Simulation summary

Compound & Symmetry & System & Functional & Remark & Result \\
\hline
amorphous HfSiO4 & - & reaction Hf-O + H2S → Hf-SH + H-O of one molecule with one Hf-O bond, at one 1.97 Å bond picked for a low product, with the attacked Hf bonded to 6 O, and the leaving O to 2 Hf at an angle of 107° to the bond & r²SCAN+rVV10 & barely checked against measurements; a learned potential made the glass; other bonds change too; probably about 0.2 eV too low, to judge by coupled cluster on molecules; the search is unsure in glasses with a metal; the attacked bond doesn't fully break & transition-state energy relative to the gas-phase molecule and pristine glass -0.16 eV \\
amorphous HfO2 on single-layer WS2 & - & Hf atom (bonded to 5 O at 1.97 to 2.11 Å; 3.2 Å from the defect's centre; 2.1 Å into the amorphous HfO2 from the interface) at an O dangling bond (backed by one Hf) (charge +1; 2.5 Å into the amorphous HfO2 from the interface) in a stack & PBEsol ΔSCF on HSE06+D3(BJ) geometries & atoms' shifts narrowly missed their lab check; one small model of the interface; atoms move off their sites; the frozen core made Hf's shifts 21% too large in test molecules & Hf 4f core-level shift relative to the same atom in the defect-free structure 0.06 eV; Hf 4f ΔBE, initial-state part (with defect minus without, same atom) 0.08 eV; final-state contribution to the Hf 4f core-level shift relative to the same atom without the defect -0.02 eV \\
unsupported 6-cation-layer (001) slab cleaved from ferroelectric o-ZrO2 (Pca21) & - & polarization along the c axis, 1×2 cell, 2 added OH⁻ ions on the positive face and 2 added H⁺ ions on the negative face, 1 Hf_Zr in the 53 Å² cell, dopants in the middle layers & PBEsol on r²SCAN+rVV10 geometries & not checked against measurements & solution energy (taking up monoclinic HfO2 and giving off monoclinic ZrO2) 0.009 eV per Hf \\
a free-standing (-201) film of 6 cation layers cut from θ (C2/m) Al2O3 & - & indexed on a 11.8 × 2.9 × 5.6 Å cell, 2×1 cell, with 2 HF taken up on each face per 41 Å² cell & r²SCAN+rVV10 & not checked against measurements; sensitive to the arrangement of H; the k-mesh can miss a band edge & mean electron affinity χ of the two faces, referenced to the bulk conduction band minimum 0.94 eV \\
HfO2 with the monoclinic P21/c structure and dual cation substitution by Sr (6.25%) and W (6.25%) & - & relaxed lattice parameters and positions (zero stress), one Hf28Sr2W2O64 SQS, no configurational averaging & DFT-LDA & not checked against measurements & ε∞ (mean) 5.13 \\
aqueous Si(OSiH3)3-OSiH3 + H2PO4⁻ reaction (Si–O cleavage, SiO2 cluster model) & - & plus 3 explicit H2O, etchant conc. 1 M, proceeding associatively & LC-ωPBE-D3(BJ)/SMD//B3LYP-D4 & this method missed its lab check; the change with temperature is unreliable & log10 k (Eyring, per bond, k in s⁻¹, 80 °C, 1 M etchant) 3.3; log10 k (Eyring, per bond, k in s⁻¹, 160 °C, 1 M etchant) 3.0 \\
Hf on W's site in amorphous Ni55W45 & - & mean over sites & RPBE on r²SCAN geometries & not checked against measurements; a learned potential made the glass; only 1 site gave a value & E_f of the substitutional defect relative to bulk Hf and bulk W -0.73 eV \\
reaction Ir(EtCp)(chd)* → Ir(cyclo[C(CHCH3)CHCHCHCH])(chd)* + H* on Ir(211) precovered with 5.5 H per nm² & - & 1.82 nm² cell, chd: 1,3-cyclohexadiene & optB88-vdW//rev-vdW-DF2 & the same calculation in rev-vdW-DF2 missed its lab check on clean surfaces' barriers; an adsorbate's ring lies on the surface, and has nearly left its metal & activation energy from the adsorbed reactant 0.84 eV \\
Pt adatom on freestanding monolayer 1T-ZrSe2 & - & - & r²SCAN+rVV10 & - & favoured charge state q for EF in the middle of the gap 0.00 e \\
Ti-site co-substituted BaTiO3 perovskite (1 In + 1 Nb, 8-f.u. cell) & - & zero-stress geometry with Cm symmetry, lowest-energy atomic arrangement found, axes chosen so that apc ≤ bpc ≤ cpc & PBEsol on r²SCAN+rVV10 geometries & not checked against measurements & a-axis Born effective charge averaged over the Nb atoms 7.88 e; average Nb Born charge Z* parallel to b 7.88 e; ⟨Z*cc⟩ of Nb 6.61 e; a-axis Born effective charge averaged over the In atoms 4.23 e; average In Born charge Z* parallel to b 4.23 e; ⟨Z*cc⟩ of In 4.25 e \\
a-Si:H with 10 at.% H (H12Si108 model) & - & reaction Si-Si + CH3OH → Si-OCH3 + H-Si of one molecule with one Si-Si bond, chosen typical bond 2.29 Å, attacked Si 2×H + 2×Si, leaving Si 4×Si at 101°, 103°, 132° to the bond & PBE0-D3(BJ) on r²SCAN+rVV10 geometries & not checked against measurements; a learned potential made the glass; some cells of the glass have a lower form & pre-reactive complex energy relative to the separated reactants (free molecule and empty glass) 0.70 eV \\
gas-phase reaction PtF4 → PtF3 + F & - & - & a collision-limit estimate on CCSD(T)//PBE0-D3(BJ) with Lindemann falloff & not checked against measurements; the program warned about an electronic state; spin-orbit coupling is treated only roughly & log k upper limit (base 10, k in s⁻¹) at 300 °C and 100 Pa N2 -9.5 \\
hydroxylated α-cristobalite SiO2(101) (single silanols, 4.9 OH/nm²) & - & reaction O-Zr(NEtMe)3* → O-Zr(NEtMe)(NMeCHMe)* + HNEtMe (hydrogen transfer between ligands; following O-H* + Zr(NEtMe)4 → O-Zr(NEtMe)3* + HNEtMe; the grafted Zr is bonded to one O and one OH of the surface), 1.63 nm² supercell & r²SCAN+rVV10 & not checked against measurements; other bonds change too & reaction energy to the separated products 1.75 eV; reaction energy with the products still adsorbed 0.46 eV; ΔE_des (gaseous product) 1.29 eV \\
S3SeZn4 & P-43m & F substitutional on Se (F_Se), atomically ordered alloy & hybrid DFT (HSE06) & this method missed its lab check & maximum stable charge state, q_max 1 e; lowest stable net charge -1 e \\
(CH3)3CNH2(ads) on Ru(0001) at a preadsorbed p-cymene coverage of 0.6 nm⁻² & - & 1.59 nm² cell, cymene: p-cymene & rev-vdW-DF2 & this method missed its lab check on clean surfaces & Ead (negative = bound) -1.27 eV \\
elementary step Hf(N(CH3)2)4(NH3)* → Hf(N(CH3)2)4* + NH3* on the Hf/N-terminated HfN(100) surface & - & - & rev-vdW-DF2 & this method missed its lab check & activation energy from the adsorbed reactant 0.40 eV \\
reaction HCOOH* → HCO* + OH* on Mo(321) precovered with 1.2 PhEt per nm² & - & 1.67 nm² cell, PhEt: ethylbenzene & optB88-vdW//rev-vdW-DF2 & the same calculation in rev-vdW-DF2 missed its lab check on clean surfaces' barriers & activation energy from the adsorbed reactant 0.20 eV; reverse reaction barrier with respect to separately adsorbed products 1.96 eV \\
zinc-blende AsGa & F-43m & Ru interstitial defect (Ru_i), spin magnetic moments of 0 and 1 μB in charge states +2 and +1, respectively & hybrid DFT (HSE06) & such energies were too low in their lab check & vertical luminescence energy for conduction-band electron capture, initial defect charge +2 0.93 eV; vertical optical ionization energy, electron to the conduction band, initial charge state +1 1.31 eV; vertical excitation energy from the VBM to the defect level, initial charge state +2 0.42 eV \\
amorphous phase of In-Ga-Zn-O with 10:1:1 cation stoichiometry & - & O atom (bonded to 2 In and 1 Zn; 3.92 Å from the defect) at an O vacancy (charge +2; the missing O was bonded to 4 In; nearest metals In at 2.1 Å, In at 2.2 Å, In at 2.5 Å, In at 2.6 Å and Zn at 3.4 Å) & DFT (r2SCAN) & not checked against measurements; a learned potential made the glass; without the cell's charged background, about 0.2 eV higher per unit of positive charge; with the core hole its sign may differ & O 1s BE shift (initial state only) vs. mean O BE of the defect-free film -0.12 eV; O 1s BE shift (initial state only, same atom, defective minus pristine) -0.11 eV \\
Rh(C2H4)2(acac) adsorbed on Rh(211) precovered with 7.3 CO per nm² & - & 1.78 nm² cell, acac: acetylacetonate & RPBE//rev-vdW-DF2 & the same calculation in rev-vdW-DF2 missed its lab check on clean surfaces; it binds differently on the clean surface & change in adsorbate binding energy from the clean surface (positive = weakened, negative = strengthened) 1.18 eV \\
Os & P63/mmc & free-standing 3.01 nm thick (11-20) film, 22 atomic layers & DFT (r2SCAN) & this method missed its lab check on elements' work functions; magnetic here, unlike the bulk, perhaps spuriously & Φ 4.78 eV \\
the reaction Ru(acac)(CO)* → Ru(acac)* + CO* on Al/Ru-terminated RuAl(110) & - & acac: acetylacetonate & r²SCAN+rVV10//rev-vdW-DF2 & this method puts whole depositions too far uphill; the slab's lower magnetic state isn't used & ΔrE for separately adsorbed species 0.06 eV \\
O-site C with added H close to the a-Al2O3/a-InGaZn4O7 interface & - & in the amorphous InGaZn4O7, 6.6 Å away from interface 1 & hybrid DFT (HSE06) & one site in one model; the passivant doesn't stay bonded at the defect & total spin magnetic moment (q = 0) 1 μB; maximum Hirshfeld spin moment on a single atom (C), charge state 0 0.53 μB \\
amorphous In-Ga-Zn oxide (In:Ga:Zn = 1:1:4) & - & Zn atom (bonded to 4 O; 2.54 Å from the defect) at interstitial H (charge -1; as a hydroxyl; nearest metals Zn at 2.3 Å, Zn at 2.5 Å, Zn at 2.5 Å, Zn at 2.6 Å and Zn at 2.9 Å) & DFT (r2SCAN) & such values missed their lab check; a learned potential made the glass; metals trap two of the electrons, and in HSE06 such forms are almost never as stable as charge +1; includes a lasting rearrangement of the glass & ⁶⁷Zn NQCC (C_Q) -9.9 MHz; EFG tensor asymmetry 0.77 \\